Simulation summary

At the DFT (r2SCAN) level, the (11$\bar{2}$0) facet of rhombohedral La$_2$ScAlO$_6$ in R$\bar{3}$, rhombohedral (5.6-Å-thick slab) shows an ionization potential of 6.08 eV.
According to PBE+D3(BJ), a two-dimensional (2D) nanosheet of Bi₂SSeTe in R3m (1L) (remark: doubtful) has an ionization potential of 5.39 eV.
At the DFT (r2SCAN) level, the (11$\bar{2}$0) facet of rhombohedral ordered AlP$_{0.5}$As$_{0.5}$ in R3m, rhombohedral (7.9-Å-thick slab) shows an ionization potential of 5.84 eV.
At the PBE+D3(BJ) level, a 2D sheet of 1T-HfSe$_2$ (4-layer slab) shows an ionization potential of 5.43 eV.
According to DFT (PBEsol), the (100) surface of HfZrO4 in Pmmn (7.1 Å film) has an ionization potential of 5.85 eV.
According to DFT (PBE), the (110) facet of AlAs (16.2-Å-thick slab) has an ionization potential of 5.32 eV. As measured, AlAs (F-43m) has an ionisation energy of 6 eV.
According to PBE0@PBE, the (010) facet of beta-NaFeO2-type MgSiN$_2$ (12.9-Å-thick slab) has an ionization potential of 6.80 eV.
According to r2SCAN+rVV10, the (0001) surface of SiSn in P-6m2 (14.1 Å film, hydrogen-capped) has an ionization potential of 4.58 eV.
According to DFT (PBE), the (11-20) surface of Cd4S3Se in P3m1 (6.4 Å film) has an ionization potential of 6.00 eV.
According to hybrid DFT (HSE06), a film with its surfaces parallel to the (11$\bar{2}$0) planes of ordered Mg$_{0.5}$Zn$_{0.5}$Se (t$_{film}$ ≈ 8 Å, surface ∥ parent {110}_cubic, outermost Se → Te) has an ionization potential of 6.39 eV.
According to HSE06@PBE, the (001) facet of monoclinic InGaAlN$_3$ in P2$_1$, monoclinic (9.8-Å-thick slab) has an ionization potential of 6.95 eV.
At the PBE+D3(BJ) level, a 2D sheet of skippenite (Bi$_2$Se$_2$Te) (1 layer thick) shows an ionization potential of 5.88 eV.